Simulation summary

r2SCAN gives Cl on C's site in 3C-SiC in F-43m (charge +3) a Cl off-centering distance d_off of 0.00 Å.
r2SCAN predicts that the point defect Cl_As in zincblende gallium arsenide (neutral, Cl relaxed off the site) has a Cl off-centering distance d_off of 0.96 Å.
r2SCAN predicts that the point defect Cl_N in hexagonal gallium nitride (charge +2) has a Cl off-centering distance d_off of 0.05 Å.
r2SCAN gives Cl on As's site in zinc-blende AlAs in F-43m (charge +2) a Cl off-centering distance d_off of 0.03 Å.
r2SCAN predicts that the point defect Cl_N in wurtzite aluminum nitride (charge +2) has a Cl off-centering distance d_off of 0.10 Å.